Calculated properties

- cubic GaSb: GGA-PBE mass per unit volume 5.297 g/cc, mean nearest-neighbour distance 2.691 Å, lattice parameter a 6.216 Å, ⟨dNN⟩ (Ga site, 4-fold coordination) 2.691 Å [measured: density = 5.62 g/cm³ (zincblende), a = 6.096 Å (300 K)]